formula	case	theory	remark	ground-state q_Bader(Mo) [e]	Mo Bader charge (core-hole state, incl. hole charge) [e]	range (max − min) of Mo 3d5/2 shifts over like atoms in the initial-state approximation [eV]
bare (110)-oriented molybdenum surface	surface Mo atom (bonded to 10 Mo, and to C of the adsorbate; level with the adsorbate-free surface's top heavy atom; one of 3 alike) beside the adsorbed product of the step ZnEt* → Zn* + Et* (earlier: ZnEt2 dissociates at its bond to Et), surface concentration Γ = 0.89 nm⁻²	r2SCAN on r2SCAN+rVV10 geometries	the product may have lower forms	0.11	-0.32	0.09